{"compound": "bare Co(0001)", "system": "surface Co atom (bonded to 9 Co, and to 2 C of the adsorbate; 0.1 Å above the adsorbate-free surface's top heavy atom; one of 2 alike) beside reacted PhSH (split into C6H5S (on Co) and H (on Co)), coverage 1.19 per nm²", "method": "PBEsol ΔSCF on r2SCAN+rVV10 geometries", "remark": "its lab check passed, but had no case like this; other products may be lower; about the mean of a spin-split line", "cobalt 2p3/2 core-electron binding energy shift (ΔCEBE) from the same level in the substrate [eV]": -0.12}
{"compound": "uncovered (111) face of CoSi2 with a terminal silicon–cobalt–silicon trilayer", "system": "surface Co atom (bonded to H and 7 Si; 0.6 Å below the adsorbate-free surface's top heavy atom) beside reacted H2Se (split into HSe (on Co and Si) and H (on Co)), coverage 0.91 per nm²", "method": "PBEsol ΔSCF on r2SCAN+rVV10 geometries", "remark": "its lab check passed, but had no case like this; other products may be lower", "cobalt 2p3/2 core-electron binding energy shift (ΔCEBE) from the same level in the substrate [eV]": 0.01}